DFT results

| Compound | System | Functional | Remark | Result |
|---|---|---|---|---|
| As substituting for Si at the Σ3 (111)[1-10] symmetric tilt grain boundary in diamond-cubic Si | substituting on the most compressed Si site, charge +1, one solute atom per 1.16 nm² | DFT (r2SCAN) | not checked against measurements; no finite-size charge correction | segregation energy from a substitutional site in bulk Si (negative if bound) 0.01 eV |
| gas-phase reaction of YCl<sub>3</sub> with CH<sub>3</sub>CH(CH<sub>3</sub>)OH to form Y(CH<sub>3</sub>CH(CH<sub>3</sub>)O)Cl<sub>2</sub> by proton transfer and HCl elimination | - | collision-limit rate theory on ωB97M-V//ωB97X-D3(BJ) | this method missed its lab check on rates; no saddle was found, and the real rate may be far lower; the pair may be trapped as a complex | log10 of an upper bound on the reaction probability per collision (100 °C, high-pressure limit) -4.3; log10 of an upper bound on the reaction probability per collision (200 °C, high-pressure limit) -3.6; log10 of an upper bound on the reaction probability per collision (300 °C, high-pressure limit) -3.1; log10 of an upper bound on the reaction probability per collision (400 °C, high-pressure limit) -2.8 |
| clean Ta(110) | N atom (in C6H14NSi; bonded to 2 C and Si) of reacted SiH3(NiPr2) (split into C6H14NSi (on Ta) and 3 × H (on Ta)), areal coverage of 0.81 per square nanometer | r²SCAN on r²SCAN+rVV10 geometries | other products may be lower | Bader charge of N (ground state) -1.54 e; Bader charge of N (with the core hole, counting its charge) -1.34 e; adsorbate's gain of Bader electrons with the core hole (which overstates the charge transfer) 0.78 |
| cubic Y<sub>2</sub>O<sub>3</sub> | nickel substituting for yttrium (Ni<sub>Y</sub>), charge -1, spin 1, on the Y site with 6 O at a mean 2.28 Å, about S6 symmetry, nucleus: Ni with 6 O at 2.24 Å, part of the defect and with the most spin | hybrid DFT (HSE06) | transition-metal guests' couplings missed their lab check; the orbital term is left out, and may be large | axial ⁶¹Ni hyperfine coupling b (A∥ = a + 2b) 8.48 MHz |
| a-InGaZnO (In:Ga:Zn = 2:1:3) | In atom (neighbours O at 2.18, 2.22, 2.22, 2.25 and 2.44 Å; H at 1.79 Å; nearest metal Zn at 3.00 Å; 1.79 Å from the defect) at an O vacancy holding one H (charge -1; as H on metal; the missing O was bonded to 3 In; nearest metals In at 2.1 Å, In at 2.6 Å, In at 2.6 Å, Ga at 2.6 Å and Ga at 3.1 Å) | DFT (r2SCAN) | such values missed their lab check, which had only other elements; a learned potential made the glass; the structure isn't a minimum in HSE06; it may ionize in a larger cell; metals trap two of the electrons, and in HSE06 such forms are almost never as stable as charge +1 | quadrupole coupling C_Q of ¹¹⁵In -310 MHz; field-gradient asymmetry η 0.54 |
| the aqueous cleavage of the Si-O bond of Si(CH2Cl)(CH3)2-OSiH3 (a cluster model of a silylated oxide or low-k film) by HF with H3O⁺ | 3 further explicit waters, etchant at 1 mol/L, its parts already together, direct path with no adduct | ωB97M-V/SMD//B3LYP-D4 | this method missed its lab check | electronic energy of the reactant complex relative to the separated reactants -28.7 kJ/mol; electronic energy of the transition state relative to the separated reactants (Si-F forms, Si-O breaks and 3 H transfers) 20.4 kJ/mol; electronic energy of the product complex relative to the separated reactants -42.2 kJ/mol |
| reaction MoCp(CO)2(NO)* + O* → Mo(CO)2(NO)* + cyclo[CH(O)CHCHCHCH]* on Mo(110) precovered with 4.6 O per nm² | periodic surface cell of 1.75 square nanometres | r²SCAN+rVV10//rev-vdW-DF2 | the same calculation in rev-vdW-DF2 missed its lab check on clean surfaces' barriers; the clean surface's value is doubtful; only an estimate, as no saddle converged; the clean surface's cell may differ in width; further bonds break past the saddle | energy of the transition state less that on the clean surface, both relative to the gas -0.17 eV |
| GaN (0001) face bearing NH<sub>3</sub> on one in four first-layer Ga atoms and NH<sub>2</sub> on all the others, once it has adsorbed 3.8 HCl/nm² | in-plane supercell area: 1.05 nm2 | r²SCAN+rVV10 | a rebuilt layer, which a real surface needn't reach; the polar slab has an unscreened field | mean Bader charge before the modification (lifted surface N bonded to 1 H of the added atoms) -1.30 e; mean Bader charge after the modification (lifted surface N bonded to 1 H of the added atoms) -1.21 e |
| excess Zr atom in non-crystalline Ru<sub>80</sub>P<sub>20</sub> | seeded in the largest open-volume sites and relaxed, site-averaged | DFT (r2SCAN) | this method missed its lab check; a learned potential made the glass; other atoms move most in some hops; single hops understate the barrier to diffusion | barrier of the easiest single hop 2.15 eV |
| monoclinic HfO<sub>2</sub>(001) after fluorination, with 7.6 F atoms/nm² in bridge sites | surface O atom (bonded to 2 Hf, and to B of the adsorbate; 0.2 Å below the adsorbate-free surface's top heavy atom) beside reacted B2H6 (rearranged), areal coverage of 0.95 per square nanometer | PBEsol ΔSCF on r²SCAN+rVV10 geometries | its lab check passed, but had no case like this; one of several forms of this termination; the surface is metastable, as it has a lower form; other products may be lower | core-level O 1s binding energy (from the vacuum level of the adsorbate-free surface, calibrated to one measured line) 537.10 eV; core-level O 1s binding-energy shift (relative to the substrate's own line) 0.58 eV |
| unsupported 6-cation-layer (111) slab cleaved from ferroelectric o-ZrO<sub>2</sub> (Pca21) | polar c axis, 1 OH⁻ and 1 H⁺ on the positive and negative faces respectively, doping 2 Al_Zr and 1 O vacancy per 46 Å², dopants in the slab center | r²SCAN+rVV10 | not checked against measurements; sensitive to the arrangement of H; its sign can depend on which middle layer the dopants took | change on doping in the vacuum-level step (polarization's positive face minus polarization's negative face) 0.28 eV |
| Y-substituted Pbca HfO<sub>2</sub> (antipolar orthorhombic), Y/(all cations) = 6.25%, compensating O vacancy site fraction = 1.56% | epitaxial constraint: polar phase (111), biaxial strain +3%, orientation of lowest energy for this phase, 1 SQS, Hf<sub>30</sub>Y<sub>2</sub>O<sub>63</sub> | DFT (PBEsol) | not checked against measurements | shortest edge of the pseudocubic cell 5.111 Å; middle edge of the pseudocubic cell 5.123 Å; longest edge of the pseudocubic cell 5.280 Å |